First-principles data

Ag3GaBi3S8 [R-3m], neutral Ga interstitial, 30-atom cell, from the pure elements
functional: HSE06 hybrid DFT
remark: doubtful: it includes the strain energy of another functional's geometry
formation energy: -1.46 eV

CoCuLuP2 [F222]
functional: SOGGA
density of states within about 0.4 eV of the Fermi level: 0.356 states/eV per atom

SO3 [P21/c], Sb-for-S substitution, site fraction 1/8
functional: LAK
net spin moment of the cell: 1 μB
largest spin moment on one atom: 0.760 μB

SnAu2BaSe3S [P1]
functional: r2SCAN meta-GGA
formation energy: -0.85 eV per atom